DFT results

With RPBE//r2SCAN+rVV10, we obtain for the ligand transfer F* + AlCl(CH3)2 → CH3* + AlFCl(CH3), which hands CH3 to a top Al atom (originally bonded to 3 O and 3 F) on fluorinated α-Al2O3(0001), θ(F) = 15.3 nm⁻² (surface unit cell of 1.37 nm²) (remark: r2SCAN+rVV10 missed its lab check on barriers; a surface atom is also pulled from its site; the product has a lower form) an overall barrier including desorption (largest rise from any state to a later one) of 2.02 eV.

With rev-vdW-DF2//r2SCAN+rVV10, we obtain for the etch step *Hf + *OH + HI(g) → *Hf-I + H2O(g) (HI turning OH into H2O) on amorphous HfO2 surface with 6.7 OH nm⁻² (surface unit cell of 1.19 nm²) (remark: not checked against measurements; no saddle was found; one patch of a glass that a learned potential made) an overall barrier including desorption (largest rise from any state to a later one) of 0.71 eV.